First-principles data

[r²SCAN] Si-I, B interstitial, charge +1, C3v symmetry, local vibrational mode: the only one: isotope shift of the harmonic wavenumber (¹⁰B in place of ¹¹B at the defect's B) = 30.1 cm-1, isotope shift of the harmonic wavenumber (³⁰Si in place of ²⁸Si at a Si 2.02 Å from the defect's B) = -2.3 cm-1